First-principles data

DFT-r2SCAN run on ordered In0.25Al0.75As0.75Sb0.25 (R3m), neutral point defect As_Sb, supercell of 32 atoms finished: average outward displacement of the defect's nearest neighbors = -0.130 Å, largest host-atom relaxation distance = 0.136 Å
DFT-r2SCAN run on Hf3Rh2Al3 (P-62m), neutral point defect Hf_Rh, supercell of 24 atoms finished: average outward displacement of the defect's nearest neighbors = 0.077 Å, largest host-atom relaxation distance = 0.138 Å
DFT-r2SCAN run on ordered Ga0.5Al0.5Sb (P-4m2), neutral point defect Va_Ga (site 2 of 2), supercell of 48 atoms finished: average outward displacement of the defect's nearest neighbors = -0.263 Å, largest host-atom relaxation distance = 0.276 Å
DFT-r2SCAN run on HfCoIn5 (P4/mmm), neutral point defect Hf_Co, supercell of 28 atoms finished: average outward displacement of the defect's nearest neighbors = 0.139 Å, largest host-atom relaxation distance = 0.139 Å